Simulation summary

formula & space group & system & observed & theory & remark & result \\
\hline
γ-trititanium pentaoxide & - & -3.6% strain along the [100] axis, no transverse cell relaxation & - & r²SCAN & - & avg. NN distance rNN 1.929 Å; minimum first-shell distance around Ti 1.868 Å; maximum distance from Ti to its first-shell neighbors 2.136 Å \\
BaIn₂SnO₆ & R-3 & - & - & HLE17 & doubtful & reciprocal of the direction-averaged inverse hole effective mass 3.088 m₀ \\
Hf3Pt4 & I4/mmm & - & - & PET-OMAD-S (machine-learned potential) & - & elastic stiffness constant C44 73.42 GPa; polycrystalline Poisson's ratio ν (Hill average) 0.323; polycrystalline longitudinal sound velocity 3.739 km s⁻¹; aggregate shear-wave velocity VS 1.912 km s⁻¹; Debye temperature from elastic constants 245.2 K \\
Mg₂Pb₂S₃Se & Cmm2 & - & - & GGA-PBEsol & - & E_form -0.78 eV per atom \\
IrRu4Ag & P3m1 & - & - & MACE-MPA-0 (machine-learned potential) & without LO-TO splitting & highest optical phonon frequency at Γ 209 cm⁻¹ \\
K₂H₄CoS₂O₁₀ & P-1 & - & - & HSE06 & - & maximum local spin moment 2.754 μB \\
TaRhCo₄ & F-43m & - & - & MACE-MPA-0 (machine-learned potential) & - & polycrystalline longitudinal sound velocity 5.649 km s⁻¹; aggregate shear-wave velocity VS 2.881 km s⁻¹; Debye temperature from elastic constants 414.4 K \\
PuGa₂ & P6/mmm & - & - & r²SCAN & doubtful & lowest Γ-point phonon frequency excluding acoustic modes (imaginary reported as negative) 48.67 cm⁻¹ \\
Y3PbC & Pm-3m & +0.8% biaxial strain in the (110) plane & - & GGA-PBEsol & - & mean atomic volume 23.2 Å³ per atom \\
HfGeSeTe₃ & Cmc2₁ & - & - & LDA & doubtful: it includes the strain energy of another functional's geometry & E_form -0.54 eV per atom \\
Hg₂PoTe & P4/mmm & +2% [110] uniaxial strain & - & HSE12 & - & mean atomic volume 29.4 Å³ per atom \\
La₆Sn₃O₂ & I4/mmm & +2.4% biaxial strain in (001), no Poisson relaxation & - & r²SCAN & - & calculated energy band gap 0.00 eV \\
AlCo₃ & Pm-3m & -1.5% (001) biaxial strain & - & SCAN & - & mean atomic volume 11.4 Å³ per atom \\
TiMo₃Se₅Te₃ & Cm & - & - & r²SCAN+D3(BJ) & - & E_form -0.62 eV per atom \\
CdSn₃O₄ & I4mm & - & - & LDA & - & calculated direct gap Eg,dir 1.146 eV \\
VCoSb & F-43m & spins up-up-down-down & VCoSb (C1_b half-Heusler, F-43m): saturation moment per atom 0.06 μB & GGA-PBEsol & - & magnetic moment 0.00 μB/atom \\
PdNiSi & P4/nmm & - & - & LDA & - & mean atomic volume 12.2 Å³ per atom \\
BeAg₂HfS₄ & I-42m & - & - & r²SCAN & - & elastic stiffness constant C33 82.91 GPa; elastic stiffness constant C44 13.36 GPa; polycrystalline Poisson's ratio ν (Hill average) 0.401; polycrystalline longitudinal sound velocity 4.112 km s⁻¹; aggregate shear-wave velocity VS 1.670 km s⁻¹; Debye temperature from elastic constants 203.5 K \\
KCrS₂O₈ & P-3 & - & - & OFR2 & - & maximum local spin moment 2.787 μB \\
CuInSi2O6 & R3 & - & - & GGA-PBEsol & - & mean atomic volume 9.8 Å³ per atom \\
BeCu₂GeS₄ & I-4 & -0.5% (001) biaxial strain & - & r²SCAN & - & mean atomic volume 17.1 Å³ per atom \\
WCo3 & P-6m2 & - & - & GGA-PBEsol & - & average DOS within approximately ±0.2 eV of the Fermi level 1.132 states/eV per atom; average Fermi velocity 2.770 10⁵ m/s; spin polarization near the Fermi level -25.07 %; maximum local spin moment 1.648 μB; atomic orbital magnetic moment (most magnetic element) 0.085 μB \\
PtRh₃Al₄ & Im-3m & in the PtNi₃Al₄ lattice & - & PBEsol+SOC & - & average DOS within approximately ±0.2 eV of the Fermi level 0.503 states/eV per atom \\
Sc₂SeTe₂ & R-3m & - & - & r²SCAN+rVV10 & - & calculated energy band gap 0.46 eV \\